[HSE06] Ca2GeSiN4 in I-4: theoretical minimum vertical band gap = 5.008 eV